First-principles data

According to HISS, the (100) surface plane of tetragonal BaCu₂Sb₂ (P4/nmm) (6.9-Å-thick slab) (remark: doubtful: it includes the strain energy of another functional's geometry) has a surface energy of 0.65 J/m2.
According to rev-vdW-DF2, the (112̄0) surface plane of hafnium lead carbide MAX phase (5.0-Å-thick slab) (remark: doubtful: it includes the strain energy of another functional's geometry) has a surface energy of 2.11 J/m2.
At the HISS level, the (100) surface plane of tetragonal CuIr₈ (I4/mmm) (8.1-Å-thick slab) (remark: doubtful: it includes the strain energy of another functional's geometry) shows a surface energy of 3.28 J/m2.
According to rVV10, the (100) surface plane of monoclinic Ag₂Al₂SSe₃ (C2) (16.3-Å-thick slab) (remark: doubtful: it includes the strain energy of another functional's geometry) has a surface energy of 0.86 J/m2.
According to HSE06, the (010) surface plane of orthorhombic AgInS₃Ti (Cmcm) (22.7-Å-thick slab) (remark: doubtful: it includes the strain energy of another functional's geometry) has a surface energy of 0.35 J/m2.
According to SCAN+rVV10, the (001) surface plane of monoclinic MoO₆Si₂ (C2/c) (9.7-Å-thick slab) (remark: doubtful: it includes the strain energy of another functional's geometry) has a surface energy of 2.01 J/m2.
According to PBEsol, the (101̄1) surface plane of rhombohedral AuIn₄Ni₂ (R3̄m) (7.2-Å-thick slab) has a surface energy of 0.94 J/m2.
According to r2SCAN, the (010) surface plane of orthorhombic Rh₂W (Pnma) (6.5-Å-thick slab) has a surface energy of 2.78 J/m2.
According to r2SCAN+SOC, the (100) surface of BaCaGe (Pnma) (8.5 Å film) (remark: doubtful: it includes the strain energy of another functional's geometry) has a surface energy of 0.90 J/m2.
According to PBEsol, the (010) surface plane of monoclinic Cd₃S₃TeZn (Cm) (8.3-Å-thick slab) has a surface energy of 0.25 J/m2.
At the HSE06 level, the (10-10) surface of Nb2PtGa3 (P63/mmc) (4.5 Å film) (remark: doubtful: it includes the strain energy of another functional's geometry) shows a surface energy of 1.87 J/m2.
At the PBEsol level, the (101̄0) surface plane of hexagonal Al₃CrGe₂La₃ (P6̄2m) (6.2-Å-thick slab) shows a surface energy of 1.23 J/m2.
At the PBEsol level, the (001) surface plane of monoclinic Fe₂IrRh₆ (C2/m) (12.9-Å-thick slab) shows a surface energy of 2.49 J/m2.
According to MS-PBEl, the (101) surface plane of tetragonal Au₃Mg₂Ti (P4/mmm) (12.0-Å-thick slab) (remark: doubtful: it includes the strain energy of another functional's geometry) has a surface energy of 1.32 J/m2.
According to r2SCAN, the (001) surface plane of tetragonal Nb₄Ta (I4/m) (9.8-Å-thick slab) has a surface energy of 2.48 J/m2.
At the r2SCAN level, the (001) surface plane of monoclinic copper antimony disulphide (C2/c) (5.3-Å-thick slab) shows a surface energy of 0.14 J/m2.